First-principles data

Within r2SCAN on PBEsol geometries, randomly placed Zr atoms on Si sites in ZrSi₂ (zirconium silicide) (Cmcm) (5.9 defects per 100 lattice sites, i.e. 9% of the Si sublattice) (remark: the lattice partly rebuilt itself on relaxing) is found to have a rough share of the projected density of states at the Fermi level (on Zr) of 78 % and a rough share of the projected density of states at the Fermi level (on Si) of 22 %. Antisite disorder in CuAl2 (I4/mcm) (long-range order parameter 0.74, where 1 is ordered and 0 random) was studied in r2SCAN on PBEsol geometries, where its rough share of the projected density of states at the Fermi level (on Cu) equals 55 % and its rough share of the projected density of states at the Fermi level (on Al) equals 45 %. Randomly placed interstitial C atoms in Ir (Fm-3m) (concentration of 5.8 per 100 host sites) was studied in r2SCAN on PBEsol geometries, where its rough share of the projected density of states at the Fermi level (on Ir) equals 100 % and its rough share of the projected density of states at the Fermi level (on C) equals 0.0 %. Randomly placed interstitial N atoms in Rh (Fm-3m) (concentration of 2.9 per 100 host sites) was studied in r2SCAN on PBEsol geometries, where its rough share of the projected density of states at the Fermi level (on Rh) equals 100 % and its rough share of the projected density of states at the Fermi level (on N) equals 0.0 %. Within r2SCAN on PBEsol geometries, randomly placed interstitial O atoms in NiSi (Pnma) (6.2 per 100 lattice sites) (remark: a cell changed shape, which a film might not allow; not fully relaxed) is found to have a rough share of the projected density of states at the Fermi level (on Ni) of 81 %, a rough share of the projected density of states at the Fermi level (on Si) of 17 % and a rough share of the projected density of states at the Fermi level (on O) of 2 %. Within r2SCAN on PBEsol geometries, amorphous CoSi₂ (a-CoSi₂) (prepared by the melt-quenching technique) (remark: not fully relaxed; a learned potential made the glass) is found to have a rough share of the projected density of states at the Fermi level (on Co) of 79 % and a rough share of the projected density of states at the Fermi level (on Si) of 21 %. amorphous Ir₈₀P₂₀ (a-Ir₈₀P₂₀) (prepared by the melt-quenching technique) was studied in r2SCAN on PBEsol geometries (remark: a learned potential made the glass), where its rough share of the projected density of states at the Fermi level (on Ir) equals 98 % and its rough share of the projected density of states at the Fermi level (on P) equals 2 %. Within r2SCAN on PBEsol geometries, randomly placed B atoms on Si sites in MoSi₂ (molybdenum silicide) (I4/mmm) (12.2 defects per 100 lattice sites, i.e. 18% of the Si sublattice) is found to have a rough share of the projected density of states at the Fermi level (on Mo) of 93 %, a rough share of the projected density of states at the Fermi level (on Si) of 5 % and a rough share of the projected density of states at the Fermi level (on B) of 2 %. Within r2SCAN on PBEsol geometries, randomly placed interstitial B atoms in Ta (Im-3m) (concentration of 3.0 per 100 host sites) is found to have a rough share of the projected density of states at the Fermi level (on Ta) of 100 % and a rough share of the projected density of states at the Fermi level (on B) of 0.0 %. Within r2SCAN on PBEsol geometries, randomly placed Al atoms on Ir sites in IrAl (Pm-3m) (11.8 per 100 lattice sites, or 24% of the Ir sites) (remark: a cell changed shape, which a film might not allow) is found to have a rough share of the projected density of states at the Fermi level (on Ir) of 87 % and a rough share of the projected density of states at the Fermi level (on Al) of 13 %. Antisite disorder in Mo₃Al intermetallic (Pm-3n) (chemical long-range order 0.50 on a scale from 0 for random to 1 for ordered) was studied in r2SCAN on PBEsol geometries, where its rough share of the projected density of states at the Fermi level (on Al) equals 1 % and its rough share of the projected density of states at the Fermi level (on Mo) equals 99 %. Randomly placed Si atoms on Ta sites in TaN (tantalum nitride) (P-6m2) (5.9 defects per 100 lattice sites, i.e. 12% of the Ta sublattice) was studied in r2SCAN on PBEsol geometries, where its rough share of the projected density of states at the Fermi level (on Ta) equals 84 %, its rough share of the projected density of states at the Fermi level (on N) equals 13 % and its rough share of the projected density of states at the Fermi level (on Si) equals 3 %. Within r2SCAN on PBEsol geometries, randomly placed Al vacancies in Al5Mo (R-3c) (6.2 per 100 lattice sites, or 8% of the Al sites) (remark: many defects may have changed form on relaxing) is found to have a rough share of the projected density of states at the Fermi level (on Al) of 20 % and a rough share of the projected density of states at the Fermi level (on Mo) of 80 %. Antisite disorder in Al₃Ir intermetallic (P6₃/mmc) (chemical long-range order 0.00 on a scale from 0 for random to 1 for ordered) was studied in r2SCAN on PBEsol geometries (remark: the perfect host distorts too; the lattice partly rebuilt itself on relaxing; a cell changed shape, which a film might not allow; not fully relaxed), where its rough share of the projected density of states at the Fermi level (on Al) equals 32 % and its rough share of the projected density of states at the Fermi level (on Ir) equals 68 %. Within r2SCAN on PBEsol geometries, randomly placed Ta atoms on Si sites in Ta₂Si (tantalum silicide) (I4/mcm) (6.2 defects per 100 lattice sites, i.e. 19% of the Si sublattice) (remark: many defects may have changed form on relaxing) is found to have a rough share of the projected density of states at the Fermi level (on Ta) of 100 % and a rough share of the projected density of states at the Fermi level (on Si) of 0.0 %. Within r2SCAN on PBEsol geometries, antisite disorder in Pt₂Al₃ intermetallic (P-3m1) (chemical long-range order 0.75 on a scale from 0 for random to 1 for ordered) is found to have a rough share of the projected density of states at the Fermi level (on Al) of 19 % and a rough share of the projected density of states at the Fermi level (on Pt) of 81 %.